DFT results

Calculations on Ba2GeInPt6 [No. 12] with r²SCAN yield a worst-axis resistivity scaling figure of merit ρ0 × λ of 49.8 ×10⁻¹⁶ Ω m².
Calculations on Ca8Pt2Sb [No. 12] with r²SCAN yield a worst-axis resistivity scaling figure of merit ρ0 × λ of 48.5 ×10⁻¹⁶ Ω m².
With r2SCAN+rVV10, we obtain for Ba2P3Pd [No. 14] a worst-axis resistivity scaling figure of merit ρ0 × λ of 92.1 ×10⁻¹⁶ Ω m².
With r²SCAN, we obtain for NiScZn5 [No. 123] a worst-axis resistivity scaling figure of merit ρ0 × λ of 12.2 ×10⁻¹⁶ Ω m².
With r²SCAN, we obtain for Pd3Zn2Al2 [R-3m] a worst-axis resistivity scaling figure of merit ρ0 × λ of 16.7 ×10⁻¹⁶ Ω m².
Calculations on Nb6RuZn [I4/mmm] with r²SCAN yield a worst-axis resistivity scaling figure of merit ρ0 × λ of 26.3 ×10⁻¹⁶ Ω m².
With r2SCAN+rVV10, we obtain for Ag3Ba2CuSb4 [No. 115] a worst-axis resistivity scaling figure of merit ρ0 × λ of 73.2 ×10⁻¹⁶ Ω m².
Calculations on CrMn2Ti [No. 123] with r²SCAN yield a worst-axis resistivity scaling figure of merit ρ0 × λ of 12.7 ×10⁻¹⁶ Ω m² and a charge-current spin polarization Pj of 43 %.
With r²SCAN, we obtain for CoCrN2 [No. 122] a worst-axis resistivity scaling figure of merit ρ0 × λ of 168 ×10⁻¹⁶ Ω m² and a charge-current spin polarization Pj of 1 %.
With r²SCAN, we obtain for Y3Sc4Ir4 [Immm] a worst-axis resistivity scaling figure of merit ρ0 × λ of 46.0 ×10⁻¹⁶ Ω m².
Calculations on CaGa2Si2 [No. 164] with r²SCAN yield a worst-axis resistivity scaling figure of merit ρ0 × λ of 56.6 ×10⁻¹⁶ Ω m².
Calculations on In3Ir2TiZr2 [No. 38] with r²SCAN yield a worst-axis resistivity scaling figure of merit ρ0 × λ of 71.2 ×10⁻¹⁶ Ω m².
Calculations on Ba3Ag2N [C2/c] with r²SCAN yield a worst-axis resistivity scaling figure of merit ρ0 × λ of 87.5 ×10⁻¹⁶ Ω m².
With r²SCAN, we obtain for CdGe2Yb2 [No. 127] a worst-axis resistivity scaling figure of merit ρ0 × λ of 30.1 ×10⁻¹⁶ Ω m².
With r²SCAN, we obtain for Ba3Mg7Zn4 [No. 12] a worst-axis resistivity scaling figure of merit ρ0 × λ of 38.2 ×10⁻¹⁶ Ω m².
With r²SCAN, we obtain for Y6NiRh [Pmc21] a worst-axis resistivity scaling figure of merit ρ0 × λ of 60.7 ×10⁻¹⁶ Ω m² and a charge-current spin polarization Pj of 5 %.